tetragonal FeAgNi in I4mm was studied in DFT-LDA, where its magnetic moment equals 1.1 μB per atom.
Within HSE06 hybrid DFT, cubic HfMnCoRh in F-43m is found to have a magnetic moment of 1.3 μB per atom.
cubic ZrCoNi4 in F-43m (under an applied pressure of 2.5 GPa) was studied in HSE12s (remark: doubtful: the run may have ended in a false, metastable or unconverged electronic or spin state), where its magnetic moment equals 0.6 μB per atom.
Within r2SCAN meta-GGA, cubic TiFeCuIn in F-43m (remark: not the ground state; doubtful) is found to have a magnetic moment of 0.4 μB per atom.